Computed values

| formula | symmetry | theory | result |
|---|---|---|---|
| magnesium iron oxide (Mg4FeO5) | P-1 | r2SCAN+U | avg. on-site spring constant k of Mg 183 N/m; avg. on-site spring constant k of Fe 182 N/m; avg. on-site spring constant k of O 187 N/m |
| Ag4SiO4 (silver orthosilicate) | P4_2/n | r2SCAN | avg. on-site spring constant k of Ag 108 N/m; avg. on-site spring constant k of Si 649 N/m; avg. on-site spring constant k of O 266 N/m |
| alpha-MgCl2 | R-3m | r2SCAN+rVV10 | avg. on-site spring constant k of Mg 99 N/m; avg. on-site spring constant k of Cl 80 N/m |
| half-Heusler HfNiSi | - | r2SCAN | avg. on-site spring constant k of Hf 240 N/m; avg. on-site spring constant k of Ni 190 N/m; avg. on-site spring constant k of Si 164 N/m |
| beryllium tin antimonide (BeSnSb2) | I-42d | r2SCAN+rVV10 | avg. on-site spring constant k of Be 107 N/m; avg. on-site spring constant k of Sn 146 N/m; avg. on-site spring constant k of Sb 141 N/m |
| NaCuO2 | C2/m | r2SCAN | avg. on-site spring constant k of Na 66 N/m; avg. on-site spring constant k of Cu 436 N/m; avg. on-site spring constant k of O 221 N/m |
| MnIn(BO3)2 | P-1 | r2SCAN+U | avg. on-site spring constant k of Mn 311 N/m; avg. on-site spring constant k of In 251 N/m; avg. on-site spring constant k of B 609 N/m; avg. on-site spring constant k of O 337 N/m |
| nickel germanide (Ni8Ge) | I4/mmm | r2SCAN | avg. on-site spring constant k of Ni 156 N/m; avg. on-site spring constant k of Ge 143 N/m |
| tau-Co23B6 | - | r2SCAN | avg. on-site spring constant k of Co 177 N/m; avg. on-site spring constant k of B 173 N/m |
| magnesium iron aluminum oxide (MgFeAlO4) | P4_122 | r2SCAN+U | avg. on-site spring constant k of Mg 207 N/m; avg. on-site spring constant k of Fe 275 N/m; avg. on-site spring constant k of Al 306 N/m; avg. on-site spring constant k of O 238 N/m |
| copper platinum rhodium sulfide (CuPtRhS4) | Imma | r2SCAN | avg. on-site spring constant k of Cu 66 N/m; avg. on-site spring constant k of Pt 338 N/m; avg. on-site spring constant k of Rh 292 N/m; avg. on-site spring constant k of S 191 N/m |
| SrCd2As2 | P-3m1 | r2SCAN+rVV10 | avg. on-site spring constant k of Sr 68 N/m; avg. on-site spring constant k of Cd 73 N/m; avg. on-site spring constant k of As 106 N/m |
| C3H9BF3P | P2_1/m | r2SCAN+rVV10 | avg. on-site spring constant k of C 766 N/m; avg. on-site spring constant k of H 223 N/m; avg. on-site spring constant k of B 523 N/m; avg. on-site spring constant k of P 582 N/m; avg. on-site spring constant k of F 207 N/m |
| alpha-Na2PtO3 | - | r2SCAN | avg. on-site spring constant k of Na 83 N/m; avg. on-site spring constant k of Pt 604 N/m; avg. on-site spring constant k of O 210 N/m |
| LaOSe | Cmce | r2SCAN | avg. on-site spring constant k of La 166 N/m; avg. on-site spring constant k of O 113 N/m; avg. on-site spring constant k of Se 105 N/m |
| titanium cobalt phosphide (TiCoP) | Pnma | r2SCAN | avg. on-site spring constant k of Ti 205 N/m; avg. on-site spring constant k of Co 209 N/m; avg. on-site spring constant k of P 258 N/m |
| Ti3Ni4Bi4 | I-42m | r2SCAN | avg. on-site spring constant k of Ti 138 N/m; avg. on-site spring constant k of Ni 147 N/m; avg. on-site spring constant k of Bi 167 N/m |
| TiNiSi-type MnNiSi | - | r2SCAN | avg. on-site spring constant k of Mn 135 N/m; avg. on-site spring constant k of Ni 191 N/m; avg. on-site spring constant k of Si 215 N/m |
| ordered Hf0.5Zr0.5O2 | P-1 | r2SCAN | avg. on-site spring constant k of Hf 371 N/m; avg. on-site spring constant k of Zr 365 N/m; avg. on-site spring constant k of O 222 N/m |
| ordered Hg0.5Cd0.5O | C2/m | r2SCAN | avg. on-site spring constant k of Hg 246 N/m; avg. on-site spring constant k of Cd 136 N/m; avg. on-site spring constant k of O 170 N/m |
| calcium indium nitride (Ca2InN) | Cmcm | r2SCAN | avg. on-site spring constant k of Ca 109 N/m; avg. on-site spring constant k of In 51 N/m; avg. on-site spring constant k of N 116 N/m |
| iodosodalite (Na4Al3Si3O12I) | - | r2SCAN | avg. on-site spring constant k of Na 46 N/m; avg. on-site spring constant k of Al 490 N/m; avg. on-site spring constant k of Si 776 N/m; avg. on-site spring constant k of O 349 N/m; avg. on-site spring constant k of I 27 N/m |
| C7H6CuN4 | Cmcm | r2SCAN+rVV10 | avg. on-site spring constant k of Cu 243 N/m; avg. on-site spring constant k of C 798 N/m; avg. on-site spring constant k of N 634 N/m; avg. on-site spring constant k of H 225 N/m |
| magnesium manganese vanadium sulfide (MgMnVS4) | Imm2 | r2SCAN | avg. on-site spring constant k of Mg 107 N/m; avg. on-site spring constant k of Mn 134 N/m; avg. on-site spring constant k of V 148 N/m; avg. on-site spring constant k of S 117 N/m |